ErSi/GaAs(001) by r2SCAN with HSE06 band edges (remark: this method failed a lab check: a barrier's change between two contacts on one III–V crystal; this method failed a lab check: a barrier's change between two nitrides or other such compounds on Si or Ge; 4f levels left out) → electron barrier 0.54 eV, hole barrier 0.68 eV